Simulation summary

Calculations on wurtzite carborundum (initial structure: wurtzite) with WC (remark: doubtful: it includes the strain energy of another functional's geometry) yield an energy relative to the P63mc (form 1) phase of 3.46 meV atom⁻¹.